Calculated properties

According to DFT-PBEsol, HfZrSi (#69) (partner: Zn(0001)) has a PBEsol-calculated adhesion work with the zinc (0001) surface of 2.99 J/m² and a PBEsol wetting ratio with Zn(0001) of 3.09.

At the DFT-r2SCAN level, BiGaGe7O18 (#2) shows a mean atomic volume of 9.8 Å3/atom.

At the r2SCAN+rVV10 with HSE06 band edges level, the CuRhO2(10-11)/rhombohedral MoS2(0001) interface shows a valence band offset of CuRhO2 with respect to MoS2 of -0.409 eV and a conduction band offset of CuRhO2 with respect to MoS2 of 0.471 eV.

At the r2SCAN+rVV10 level, HgF2(110) covered by ZnF2(100) shows an interfacial work of separation of 0.667 J/m², a shortest film–substrate distance of 2.01 angstrom and a dipole-induced potential shift at the interface of 1.72 eV.

At the r2SCAN+rVV10 level, LiH(100) covered by Ni3Se2(10-11) shows a shortest film–substrate distance of 1.59 angstrom and a dipole-induced potential shift at the interface of 1.33 eV.

According to DFT-r2SCAN, the (111) surface of MgHf3N (#221) has a WF of 4.34 eV.

At the DFT-r2SCAN level, RuB (P-6m2) shows a G-modulus of 193 GPa and a Young's modulus E of 483 GPa.

At the r2SCAN+rVV10 level, the Ta2C(01−11)–Nb(110) interface shows an interfacial work of separation of 4.21 J/m², a work of adhesion W_ad (at most 2γ_metal) of 4.21 J/m², a θ_c of 45.7 deg and a metal–substrate distance of 2.16 angstrom.

At the DFT-r2SCAN level, PbHfO4 (#30) shows a crystallographic density D_x of 9.62 g/cc, a decomposition energy (negative if stable) of 36 meV atom⁻¹ and an E_coh of 5.77 eV per atom.

According to r2SCAN+rVV10, MgO2H2(0001) covered by Fe(110), fit 2 (remark: this method failed a lab check: work of separation) has an interfacial work of separation of 0.410 J/m².

According to DFT-PBEsol, Zr3Te (Amm2) has a G-modulus of 38 GPa and a Young's modulus E of 102 GPa.

According to r2SCAN+rVV10, In4Sn3O12(100) covered by Ni3N(11-21), fit 2 (remark: this method failed a lab check: work of separation) has an interfacial work of separation of 1.85 J/m².

At the r2SCAN+rVV10 level, Rb2S3(110) covered by CaF2(111) shows an interfacial work of separation of 0.261 J/m², a shortest film–substrate distance of 2.83 angstrom and a dipole-induced potential shift at the interface of 0.324 eV.

At the r2SCAN+rVV10 with HSE06 band edges level, Pnma GdScO3(001) on P4mm BaTiO3(110) (remark: 4f levels left out) shows a valence band offset of GdScO3 with respect to BaTiO3 of 0.404 eV and a conduction band offset of GdScO3 with respect to BaTiO3 of 3.40 eV.

According to r2SCAN+rVV10 with HSE06 band edges, the KF(100)/SeO2(100) interface has a valence band offset of KF with respect to SeO2 of 1.42 eV and a conduction band offset of KF with respect to SeO2 of 4.81 eV.

According to DFT-r2SCAN, YGa3 (#221) has a first-step mass gain due to Al uptake of 36.2 %.

According to r2SCAN+rVV10, Ga2AsP(100) [zincblende (110)] covered by Al(110) has a shortest film–substrate distance of 2.39 angstrom and a dipole-induced potential shift at the interface of -0.742 eV.

At the r2SCAN+rVV10 level, SnO2(100) covered by Au(110), fit 2 (remark: this method failed a lab check: work of separation) shows an interfacial work of separation of 0.936 J/m².

At the r2SCAN+rVV10 with HSE06 band edges level, Pm-3m Ti3InN(100) on Pm-3m BaZrO3(100) (remark: this method failed a lab check: a barrier's change between two metals on one substrate) shows an E_c − E_F at the interface of 0.765 eV and an E_F − E_v at the interface of 3.91 eV.

At the r2SCAN+rVV10 level, Cr(110) on ZrO2(−111) (baddeleyite structure) shows a metal–substrate distance of 1.33 angstrom.

At the r2SCAN+rVV10 level, La13P12Br3 (#87) shows a crystallographic density D_x of 4.76 g/cc and an E_coh of 5.39 eV per atom.

According to DFT-r2SCAN, LuYO3 (#194) has a crystallographic density D_x of 7.08 g/cc, a decomposition energy (negative if stable) of 75 meV atom⁻¹ and an E_coh of 7.18 eV per atom.

According to r2SCAN+rVV10 with HSE06 band edges, the Ga4GeO8(20-1)/CaPtF6(12-32) interface, fit 2 has a valence band offset of Ga4GeO8 with respect to CaPtF6 of 0.405 eV and a conduction band offset of Ga4GeO8 with respect to CaPtF6 of 0.00680 eV.

At the r2SCAN+rVV10 level, NdNbO4(010) covered by AlP(110) shows an interfacial work of separation of 0.971 J/m², a shortest film–substrate distance of 1.83 angstrom and a dipole-induced potential shift at the interface of 1.50 eV.